Computed values

Within r²SCAN+rVV10, one N2 molecule in a-MgAl$_2$O$_4$ (at one cell's bottleneck, in a ring of 5 Al, 1 Mg and 6 O atoms, centred 1.71 Å from the nearest atom of the undisturbed glass, closest contact N to O 2.21 Å, at the transition state) (remark: a learned potential made the glass; bonds of the glass change; the gas is partly an ion, which semilocal DFT favours; a lower path may be missing) is found to have a QTAIM charge of the molecule of -0.32 e, a molecular bond length of 1.123 Å, a max. glass-atom displacement of 0.79 Å and a ΔE$_{strain}$ of the amorphous host of 2.09 eV. One CO2 molecule in a-GeS$_2$ (transition state at a single cell's bottleneck: centre to nearest atom of the empty glass 2.53 Å, shortest guest–glass separation O···S 2.82 Å) was studied in r²SCAN+rVV10 (remark: a learned potential made the glass), where its QTAIM charge of the molecule equals -0.06 e, its maximum bond length in the molecule equals 1.172 Å, its max. glass-atom displacement equals 0.78 Å and its ΔE$_{strain}$ of the amorphous host equals 0.28 eV. One triplet O2 molecule in a-Sc$_2$O$_3$ (most stable site in a single supercell, center 2.09 Å from the nearest unperturbed host atom, shortest guest–host distance d(O–O) = 2.22 Å, static) was studied in r²SCAN+rVV10 (remark: a learned potential made the glass; the search can miss sites where the gas takes an electron or reacts; the gas is partly an ion, which semilocal DFT favours; some of the gas's spin passes to the glass), where its QTAIM charge of the molecule equals -0.60 e, its fraction of the gas-phase spin moment remaining localized on the molecule equals 0.65, its molecular bond length equals 1.306 Å, its max. glass-atom displacement equals 0.40 Å and its ΔE$_{strain}$ of the amorphous host equals 0.76 eV. One triplet O2 molecule in amorphous MgSiO3 (at one cell's lowest site, centred 2.33 Å from the nearest atom of the undisturbed glass, closest contact O to O 2.63 Å, at rest) was studied in r²SCAN+rVV10 (remark: a learned potential made the glass; the search can miss sites where the gas takes an electron or reacts), where its QTAIM charge of the molecule equals -0.06 e, its fraction of the gas-phase spin moment remaining localized on the molecule equals 0.98, its molecular bond length equals 1.225 Å, its max. glass-atom displacement equals 0.28 Å and its ΔE$_{strain}$ of the amorphous host equals 0.10 eV. Within r²SCAN+rVV10, one N2 molecule in a-Y$_2$Si$_2$O$_7$ (at one cell's bottleneck, in a ring of 2 Y, 3 Si and 5 O atoms, centred 1.1 Å from the nearest atom of the undisturbed glass, closest contact N to O 2.23 Å, at the transition state) (remark: a learned potential made the glass; bonds of the glass change; a lower path may be missing) is found to have a QTAIM charge of the molecule of -0.24 e, a molecular bond length of 1.114 Å, a max. glass-atom displacement of 1.82 Å and a ΔE$_{strain}$ of the amorphous host of 1.71 eV. Within r²SCAN+rVV10, one NO molecule in a-TiSi$_2$O$_6$ (at one cell's bottleneck, in a ring of 7 Si and 7 O atoms, centred 1.76 Å from the nearest atom of the undisturbed glass, closest contact N to O 2.48 Å, at the transition state) (remark: a learned potential made the glass; the search can miss sites where the gas takes an electron or reacts) is found to have a QTAIM charge of the molecule of -0.06 e, a fraction of the gas-phase spin moment remaining localized on the molecule of 0.97, a molecular bond length of 1.171 Å, a max. glass-atom displacement of 0.99 Å and a ΔE$_{strain}$ of the amorphous host of 0.30 eV. Within r²SCAN+rVV10, one H2O molecule in BSG (Si$_{30}$B$_8$O$_{72}$, B:Si = 4:15) (static structure, most stable location in one simulation box, center-to-nearest-atom distance in undisturbed glass: 2.14 Å, shortest contact: O···B 1.79 Å) (remark: the glass is a bond-switching model) is found to have a QTAIM charge of the molecule of 0.04 e, a maximum bond length in the molecule of 0.973 Å, a max. glass-atom displacement of 0.32 Å and a ΔE$_{strain}$ of the amorphous host of 0.72 eV. One H2O molecule in a-As$_2$Se$_3$ (static structure, most stable location in one simulation box, center-to-nearest-atom distance in undisturbed glass: 2.77 Å, shortest contact: H···Se 2.38 Å) was studied in r²SCAN+rVV10 (remark: a learned potential made the glass), where its QTAIM charge of the molecule equals -0.03 e, its maximum bond length in the molecule equals 0.980 Å, its max. glass-atom displacement equals 0.38 Å and its ΔE$_{strain}$ of the amorphous host equals 0.07 eV. One HCl molecule in amorphous SiO$_2$ structure of typical density obtained via bond-switching moves (transition state at a single cell's bottleneck: centre to nearest atom of the empty glass 2.49 Å, shortest guest–glass separation H···O 2.55 Å) was studied in r²SCAN+rVV10 (remark: the glass is a bond-switching model; the gas only turns or shifts at the saddle; the top is approximate, as no saddle converged), where its QTAIM charge of the molecule equals 0.02 e, its molecular bond length equals 1.279 Å, its max. glass-atom displacement equals 0.31 Å and its ΔE$_{strain}$ of the amorphous host equals 0.26 eV. One HF molecule in silicon-rich amorphous SiN:H network in which H makes up 13% of the atoms (Si$_{52}$N$_{56}$H$_{16}$ cell) (static structure, most stable location in one simulation box, center-to-nearest-atom distance in undisturbed glass: 2.06 Å, shortest contact: H···N 1.54 Å) was studied in r²SCAN+rVV10 (remark: the glass is a bond-switching model; for the intact gas, which may also react with the glass), where its QTAIM charge of the molecule equals -0.12 e, its molecular bond length equals 1.016 Å, its max. glass-atom displacement equals 0.18 Å and its ΔE$_{strain}$ of the amorphous host equals 0.17 eV. Within r²SCAN+rVV10, one N2 molecule in amorphous SiO_x network with stoichiometry x = 1.5 (represented by Si$_{44}$O$_{66}$) (at one cell's bottleneck, in a ring of 8 Si and 6 O atoms, centred 2.07 Å from the nearest atom of the undisturbed glass, closest contact N to O 2.44 Å, at the transition state) (remark: the glass is a bond-switching model; the top is approximate, as no saddle converged) is found to have a QTAIM charge of the molecule of -0.05 e, a molecular bond length of 1.113 Å, a max. glass-atom displacement of 0.51 Å and a ΔE$_{strain}$ of the amorphous host of 0.63 eV. One H2O molecule in a-Nb$_2$O$_5$ (static structure, most stable location in one simulation box, center-to-nearest-atom distance in undisturbed glass: 2.4 Å, shortest contact: H···O 1.64 Å) was studied in r²SCAN+rVV10 (remark: a learned potential made the glass; for the intact gas, which may also react with the glass), where its QTAIM charge of the molecule equals 0.04 e, its maximum bond length in the molecule equals 0.994 Å, its max. glass-atom displacement equals 0.25 Å and its ΔE$_{strain}$ of the amorphous host equals 0.53 eV. One H2 molecule in a-Ta$_3$N$_5$ (static structure, most stable location in one simulation box, center-to-nearest-atom distance in undisturbed glass: 2.43 Å, shortest contact: H···N 2.11 Å) was studied in r²SCAN+rVV10 (remark: a learned potential made the glass; for the intact gas, which may also react with the glass), where its QTAIM charge of the molecule equals -0.03 e, its molecular bond length equals 0.759 Å, its max. glass-atom displacement equals 0.21 Å and its ΔE$_{strain}$ of the amorphous host equals 0.08 eV. Within r²SCAN+rVV10, one HF molecule in a-GeO$_2$ (transition state at a single cell's bottleneck: centre to nearest atom of the empty glass 3.02 Å, shortest guest–glass separation H···O 2.35 Å) (remark: a learned potential made the glass; a lower path may be missing) is found to have a QTAIM charge of the molecule of -0.01 e, a molecular bond length of 0.936 Å, a max. glass-atom displacement of 0.17 Å and a ΔE$_{strain}$ of the amorphous host of 0.07 eV. One H2O molecule in a-GeSe (static structure, most stable location in one simulation box, center-to-nearest-atom distance in undisturbed glass: 2.83 Å, shortest contact: H···Se 2.36 Å) was studied in r²SCAN+rVV10 (remark: a learned potential made the glass), where its QTAIM charge of the molecule equals -0.03 e, its maximum bond length in the molecule equals 0.982 Å, its max. glass-atom displacement equals 0.27 Å and its ΔE$_{strain}$ of the amorphous host equals 0.12 eV.